{"compound": "ordered Mg0.75Cd0.25S", "space_group": "P-43m", "method": "GGA-PBEsol", "lattice constant a [Å]": 5.692, "density [g/cm³]": 2.823, "mean distance to the nearest neighbour [Å]": 2.455, "shortest distance from Mg to its first shell of neighbours [Å]": 2.446, "longest distance from Mg to its first shell of neighbours [Å]": 2.446}
{"compound": "Li3Fe3PdO8", "space_group": "R-3m", "system": "ε_biax = +0.8% in the (0001) plane", "method": "r2SCAN meta-GGA", "lattice constant a [Å]": 5.975, "lattice constant c [Å]": 14.41, "density [g/cm³]": 4.726, "mean distance to the nearest neighbour [Å]": 2.050, "shortest distance from Li to its first shell of neighbours [Å]": 2.160, "longest distance from Li to its first shell of neighbours [Å]": 2.162}
{"compound": "kappa-Hf9W4S", "system": "ε_biax = -2% in the (0001) plane", "method": "GGA-PBEsol", "lattice constant a [Å]": 8.412, "lattice constant c [Å]": 8.661, "density [g/cm³]": 14.85, "mean distance to the nearest neighbour [Å]": 2.690, "shortest distance from Hf to its first shell of neighbours [Å]": 2.629, "longest distance from Hf to its first shell of neighbours [Å]": 3.212}
{"compound": "ordered In0.5Ga0.5P0.25As0.75", "space_group": "R3m", "method": "GGA-PBEsol", "lattice constant a [Å]": 4.117, "lattice constant c [Å]": 40.47, "density [g/cm³]": 5.240, "mean distance to the nearest neighbour [Å]": 2.488}
{"compound": "YLuSi2O7", "space_group": "C2", "method": "GGA-PBE", "lattice constant a [Å]": 6.844, "lattice constant b [Å]": 8.955, "lattice constant c [Å]": 4.767, "density [g/cm³]": 5.022, "mean distance to the nearest neighbour [Å]": 1.750, "β of the conventional cell [°]": 102.1}
{"compound": "NdV3P3", "space_group": "Pmc2_1", "method": "GGA-PBE", "lattice constant a [Å]": 3.551, "lattice constant b [Å]": 8.288, "lattice constant c [Å]": 8.385}
{"compound": "Sr2MnMoO6", "space_group": "Fm-3m", "system": "under 4.5 GPa pressure", "method": "GGA-PBE", "remark": "doubtful", "lattice constant a [Å]": 7.757, "density [g/cm³]": 6.006, "mean distance to the nearest neighbour [Å]": 2.086, "mean distance from the Mn site to its 6 nearest neighbours [Å]": 1.917, "experimental value": "Sr2MnMoO6 ((NH4)3FeF6 type, Fm-3m) at ambient pressure: density = 5.516 g/cm³ (X-ray density); Sr2MnMoO6 (rock-salt-ordered double perovskite, Fm-3m) at ambient pressure: a = 8.006 Å"}
{"compound": "MoVS4", "space_group": "P-6m2", "method": "PBE+D3(BJ)", "lattice constant a [Å]": 3.144, "lattice constant c [Å]": 11.82, "density [g/cm³]": 4.513, "mean distance to the nearest neighbour [Å]": 2.370, "shortest distance from S to its first shell of neighbours [Å]": 2.342, "longest distance from S to its first shell of neighbours [Å]": 2.397}